| compound | symmetry | method | remark | result |
|---|---|---|---|---|
| lanthanum indium selenide La$_4$In$_5$Se$_{13}$ | Pbam, No. 55 | SevenNet-0 (machine-learned potential) | - | minimum optical phonon frequency ω$_{min}$ at the Γ point (imaginary modes negative) -30.08 cm-1 |
| TaRh intermetallic | Cmmm, No. 65 | hybrid DFT (HSE06) | doubtful: it includes the strain energy of another functional's geometry | formation energy -0.58 eV atom⁻¹ |